Within Stillinger-Weber (force field), ZnCdS2 (space group P-4m2, tetragonal) is found to have an energy of mixing from ZnS and CdS in the F-43m structure of 18.29 meV/atom.